Relaxed structures from a DFT study of N2H4 adsorbed on Mo(110) precovered with 6.2 I per nm²

They can include metastable forms and reference structures, such as a clean host or a free molecule. Learned potentials proposed many of the starting structures, and made any amorphous part.

A slab (H4I7Mo64N2), relaxed in rev-vdW-DF2 with the first 32 atoms held:
77
Lattice="10.9074 0 0 -3.6358 10.2836 0 0 0 22.5" pbc="T T F"
Mo 0 0 6
Mo 2.727 0 6
Mo 5.454 0 6
Mo 8.181 0 6
Mo -0.909 2.571 6
Mo 1.818 2.571 6
Mo 4.545 2.571 6
Mo 7.272 2.571 6
Mo -1.818 5.142 6
Mo 0.909 5.142 6
Mo 3.636 5.142 6
Mo 6.363 5.142 6
Mo -2.727 7.713 6
Mo 0 7.713 6
Mo 2.727 7.713 6
Mo 5.454 7.713 6
Mo 0.909 1.285 8.226
Mo 3.636 1.285 8.226
Mo 6.363 1.285 8.226
Mo 9.089 1.285 8.226
Mo 0 3.856 8.226
Mo 2.727 3.856 8.226
Mo 5.454 3.856 8.226
Mo 8.181 3.856 8.226
Mo -0.909 6.427 8.226
Mo 1.818 6.427 8.226
Mo 4.545 6.427 8.226
Mo 7.272 6.427 8.226
Mo -1.818 8.998 8.226
Mo 0.909 8.998 8.226
Mo 3.636 8.998 8.226
Mo 6.363 8.998 8.226
Mo 7.247 2.573 10.444
Mo -1.817 5.14 10.439
Mo 6.353 5.154 10.446
Mo 8.182 0.006 10.462
Mo 10.9 0.009 10.461
Mo -0.892 2.566 10.457
Mo 1.83 2.559 10.458
Mo 4.552 2.564 10.472
Mo 0.91 5.136 10.469
Mo 3.634 5.137 10.478
Mo -0.012 7.721 10.465
Mo 2.723 7.708 10.47
Mo 5.461 7.708 10.461
Mo 8.178 7.715 10.464
Mo -0.902 10.281 10.47
Mo 1.831 10.27 10.453
Mo 9.018 1.346 12.54
Mo -1.876 9.032 12.545
Mo 3.7 1.241 12.565
Mo 0.05 3.83 12.586
Mo 5.478 3.888 12.598
Mo 8.22 3.906 12.586
Mo 7.299 6.405 12.556
Mo 1.758 6.453 12.559
Mo 3.663 8.984 12.553
Mo 0.904 1.291 12.728
Mo 2.714 3.843 12.723
Mo -0.916 6.422 12.731
Mo 4.539 6.425 12.725
Mo 6.357 8.998 12.727
Mo 6.383 1.327 12.769
Mo 0.921 9.001 12.773
N 5.741 3.614 14.807
N 6.188 2.226 14.897
I 10.046 0.579 14.978
I -1.29 4.446 15.01
I 2.704 5.637 15.015
I 6.264 7.087 15.04
I -0.855 8.247 14.979
I 2.688 1.865 15.077
I 2.727 9.377 15.132
H 6.433 4.243 15.241
H 7.123 2.2 15.33
H 4.85 3.706 15.323
H 5.538 1.699 15.501

A slab (H4I7Mo64N2), relaxed in rev-vdW-DF2 with the first 32 atoms held:
77
Lattice="10.9074 0 0 -3.6358 10.2836 0 0 0 22.5" pbc="T T F"
Mo 0 0 6
Mo 2.727 0 6
Mo 5.454 0 6
Mo 8.181 0 6
Mo -0.909 2.571 6
Mo 1.818 2.571 6
Mo 4.545 2.571 6
Mo 7.272 2.571 6
Mo -1.818 5.142 6
Mo 0.909 5.142 6
Mo 3.636 5.142 6
Mo 6.363 5.142 6
Mo -2.727 7.713 6
Mo 0 7.713 6
Mo 2.727 7.713 6
Mo 5.454 7.713 6
Mo 0.909 1.285 8.226
Mo 3.636 1.285 8.226
Mo 6.363 1.285 8.226
Mo 9.089 1.285 8.226
Mo 0 3.856 8.226
Mo 2.727 3.856 8.226
Mo 5.454 3.856 8.226
Mo 8.181 3.856 8.226
Mo -0.909 6.427 8.226
Mo 1.818 6.427 8.226
Mo 4.545 6.427 8.226
Mo 7.272 6.427 8.226
Mo -1.818 8.998 8.226
Mo 0.909 8.998 8.226
Mo 3.636 8.998 8.226
Mo 6.363 8.998 8.226
Mo 8.157 0.018 10.42
Mo 0.889 5.155 10.448
Mo 2.73 7.715 10.449
Mo 5.451 0.01 10.464
Mo 1.822 2.571 10.468
Mo 4.558 2.563 10.504
Mo 7.261 2.569 10.464
Mo 9.996 2.569 10.451
Mo 3.635 5.138 10.469
Mo 6.38 5.132 10.454
Mo 9.084 5.142 10.467
Mo -0.002 7.716 10.469
Mo 5.464 7.703 10.461
Mo 8.169 7.72 10.456
Mo -3.623 10.277 10.462
Mo -0.894 10.272 10.456
Mo -0.962 6.465 12.543
Mo 6.275 9.062 12.522
Mo 0.976 1.256 12.568
Mo 9.102 1.327 12.633
Mo 8.194 3.832 12.572
Mo 2.652 3.908 12.569
Mo 4.6 6.368 12.565
Mo 0.942 8.989 12.567
Mo 3.602 8.975 12.633
Mo 6.448 1.219 12.697
Mo 3.631 1.285 12.722
Mo -0.007 3.85 12.732
Mo 5.453 3.855 12.718
Mo 1.824 6.435 12.741
Mo 7.255 6.428 12.74
Mo -1.823 9.014 12.746
I 3.53 7.338 14.944
N 6.521 1.19 15
I -0.27 1.939 14.973
I 3.668 3.21 15.016
I 0.12 5.707 14.963
I 7.305 8.333 14.964
I -0.108 9.632 15.048
I 7.272 4.618 15.077
H 8.205 0.122 15.183
H 6.668 2.186 15.224
H 5.566 0.954 15.299
N 7.411 0.361 15.793
H 7.784 0.933 16.559

A slab (H4I7Mo64N2), relaxed in rev-vdW-DF2 with the first 32 atoms held:
77
Lattice="10.9074 0 0 -3.6358 10.2836 0 0 0 22.5" pbc="T T F"
Mo 0 0 6
Mo 2.727 0 6
Mo 5.454 0 6
Mo 8.181 0 6
Mo -0.909 2.571 6
Mo 1.818 2.571 6
Mo 4.545 2.571 6
Mo 7.272 2.571 6
Mo -1.818 5.142 6
Mo 0.909 5.142 6
Mo 3.636 5.142 6
Mo 6.363 5.142 6
Mo -2.727 7.713 6
Mo 0 7.713 6
Mo 2.727 7.713 6
Mo 5.454 7.713 6
Mo 0.909 1.285 8.226
Mo 3.636 1.285 8.226
Mo 6.363 1.285 8.226
Mo 9.089 1.285 8.226
Mo 0 3.856 8.226
Mo 2.727 3.856 8.226
Mo 5.454 3.856 8.226
Mo 8.181 3.856 8.226
Mo -0.909 6.427 8.226
Mo 1.818 6.427 8.226
Mo 4.545 6.427 8.226
Mo 7.272 6.427 8.226
Mo -1.818 8.998 8.226
Mo 0.909 8.998 8.226
Mo 3.636 8.998 8.226
Mo 6.363 8.998 8.226
Mo 4.544 2.567 10.447
Mo -0.888 10.261 10.425
Mo 8.165 0.014 10.452
Mo 10.896 0.012 10.458
Mo -0.896 2.568 10.455
Mo 1.809 2.583 10.463
Mo 7.275 2.567 10.469
Mo -1.814 5.143 10.468
Mo 3.634 5.143 10.47
Mo 6.383 5.129 10.451
Mo 0.896 5.153 10.461
Mo -2.728 7.718 10.453
Mo 0.008 7.712 10.465
Mo 2.716 7.721 10.5
Mo 5.449 7.71 10.464
Mo 1.821 10.271 10.464
Mo 0.997 1.225 12.524
Mo 8.235 3.821 12.543
Mo 6.29 9.033 12.548
Mo 3.666 1.305 12.622
Mo 6.339 1.292 12.565
Mo 2.682 3.903 12.578
Mo 4.614 6.372 12.564
Mo -0.939 6.466 12.572
Mo -1.835 8.956 12.645
Mo 9.101 1.279 12.739
Mo 5.445 3.845 12.738
Mo 0.018 3.863 12.74
Mo 1.818 6.427 12.729
Mo 7.279 6.432 12.742
Mo 3.637 8.998 12.722
Mo 0.838 9.058 12.697
I 7.442 0.651 15.043
I -0.021 1.988 14.96
I 3.749 2.882 14.976
I 7.16 4.573 14.967
I 3.641 7.072 15.027
I 7.407 8.346 14.976
N 0.837 9.229 14.98
I 0.045 5.741 15.051
H 1.481 9.997 15.212
H -0.932 10.091 15.302
H 1.299 8.387 15.352
H -0.838 8.549 15.816
N -0.33 9.441 15.831

A slab (I7Mo64), relaxed in rev-vdW-DF2 with the first 32 atoms held:
71
Lattice="10.9074 0 0 -3.6358 10.2836 0 0 0 22.5" pbc="T T F"
Mo 0 0 6
Mo 2.727 0 6
Mo 5.454 0 6
Mo 8.181 0 6
Mo -0.909 2.571 6
Mo 1.818 2.571 6
Mo 4.545 2.571 6
Mo 7.272 2.571 6
Mo -1.818 5.142 6
Mo 0.909 5.142 6
Mo 3.636 5.142 6
Mo 6.363 5.142 6
Mo -2.727 7.713 6
Mo 0 7.713 6
Mo 2.727 7.713 6
Mo 5.454 7.713 6
Mo 0.909 1.285 8.226
Mo 3.636 1.285 8.226
Mo 6.363 1.285 8.226
Mo 9.089 1.285 8.226
Mo 0 3.856 8.226
Mo 2.727 3.856 8.226
Mo 5.454 3.856 8.226
Mo 8.181 3.856 8.226
Mo -0.909 6.427 8.226
Mo 1.818 6.427 8.226
Mo 4.545 6.427 8.226
Mo 7.272 6.427 8.226
Mo -1.818 8.998 8.226
Mo 0.909 8.998 8.226
Mo 3.636 8.998 8.226
Mo 6.363 8.998 8.226
Mo 7.261 2.578 10.404
Mo -1.812 5.131 10.448
Mo 1.831 10.282 10.447
Mo 2.728 0.003 10.47
Mo 10.897 0.008 10.46
Mo -0.895 2.563 10.472
Mo 1.833 2.562 10.461
Mo 4.542 2.59 10.468
Mo 0.912 5.138 10.476
Mo 6.344 5.137 10.468
Mo 3.619 5.154 10.474
Mo -0.015 7.722 10.453
Mo 2.73 7.712 10.476
Mo 5.467 7.701 10.461
Mo 8.177 7.71 10.47
Mo 4.556 10.272 10.473
Mo 9.008 1.343 12.532
Mo -1.87 9.034 12.547
Mo 3.693 1.267 12.556
Mo 6.335 1.291 12.646
Mo 0.063 3.827 12.577
Mo 5.503 3.82 12.565
Mo 8.166 3.877 12.645
Mo 7.306 6.38 12.555
Mo 1.746 6.478 12.568
Mo 3.685 8.948 12.577
Mo -0.915 6.412 12.743
Mo 0.921 9.008 12.745
Mo 0.918 1.295 12.755
Mo 2.731 3.867 12.761
Mo 4.535 6.417 12.759
Mo 6.356 8.986 12.756
I 10.091 0.578 14.956
I 2.706 1.995 15.011
I -1.262 4.464 14.974
I 2.757 5.761 15.005
I 6.291 7.07 15.011
I -0.78 8.265 14.968
I 2.642 9.986 14.976
